Computed values

| Formula | System | Functional | Remark | ZPE-uncorrected overall barrier [eV] |
|---|---|---|---|---|
| outward N diffusion at Rh(111) | 1.8 N atoms/nm², from the lowest-energy site at a depth of 2.15–4.3 Å to the lowest-energy site within 2.15 Å below the surface | r2SCAN+rVV10 on rescaled rev-vdW-DF2 geometries | the slab may have a lower magnetic state | 1.82 |